Computed values

According to r2SCAN+rVV10, Zn-Zr co-doped wurtzite GaN with 16.7% Zn and 16.7% Zr on the cation sites ((0001) film, +2% biaxial strain, one Ga<sub>32</sub>Zn<sub>8</sub>Zr<sub>8</sub>N<sub>48</sub> SQS) has a mean bond distance of Zn to its bonded neighbours of 2.055 Å.